In-Ga-O in the amorphous phase (In:Ga at. ratio 3:1), O atom (bonded to 2 In and 2 Ga; 3.31 Å from the defect) at an O vacancy (charge 0; the missing O was bonded to 2 In and 1 Ga; nearest metals In at 1.9 Å, In at 2.1 Å, Ga at 2.1 Å, In at 3.4 Å and In at 3.5 Å) by r2SCAN meta-GGA (remark: not checked against measurements; a learned potential made the glass; it may ionize in a larger cell; with the core hole its sign may differ) => initial-state oxygen 1s core-electron binding energy minus its mean value in the film without defects 0.50 eV, initial-state chemical shift of the O 1s XPS binding energy from the same atom's defect-free value 0.00 eV
bare monoclinic ZrO2(-111), surface Zr atom (bonded to 6 O, and to Cl of the adsorbate; 1.1 Å below the adsorbate-free surface's top heavy atom; one of 2 alike) beside intact adsorbed SiHCl3, coverage 0.75 per nm² by HSE06 ΔSCF on r2SCAN+rVV10 geometries (remark: its lab check passed, but had no case like this; at best metastable, as a reacted form is lower; less sure for a transition metal in a compound) => zirconium 3d5/2 core-electron binding energy shift (ΔCEBE) from the same level in the substrate 0.12 eV
F-Si(110) surface with each top Si atom singly terminated, etch step (*Si)(*SiF)SiF2 + HCl(g) → (*Si)SiClF2 + *SiHF (HCl breaking the Si-Si chain bond; once the site has reacted with 1 F2), cell area 1.25 nm² by r2SCAN+rVV10 => Si-Cl distance at the transition state (a bond that the reaction forms) 2.42 Å, Si-H distance at the transition state (a bond that the reaction forms) 1.78 Å, scissile Cl–H bond length in the transition structure 1.63 Å, scissile Si–Si bond length in the transition-state geometry 2.65 Å, transition-state imaginary frequency ν‡ (lower limit) 689 cm^-1
α-cristobalite SiO2(101) at a single-silanol coverage of 4.9 groups/nm², etch step (*O)2SiF2 + HCl(g) + NH3(g) → (*O)SiClF2 + *OH + NH3(g) (HCl breaking the Si-O back bond, with NH3 as the proton's relay; once the site has reacted with 1 HF), cell area 1.63 nm² by HSE06-D3(BJ)//r2SCAN+rVV10 with a ωB97M-V cluster correction (remark: not checked against measurements) => E(separated products) − E(separated reactants) 0.22 eV, relative energy of the adsorbed product state (separated reactants = 0) -0.45 eV